First-principles data

formula & system & method & electron work function [eV] \\
\hline
VS2 & sheet, +1.5% uniaxial strain in its plane, at right angles to a shortest lattice vector & DFT (PBEsol) & 5.48 \\